Simulation summary

[HSE] Cs₂NbIBr₅ (No. 107): calculated electronic band gap = 1.20 eV
[r²SCAN] Ba4AgF10 (R-3m): CBM effective mass = 1.60 m0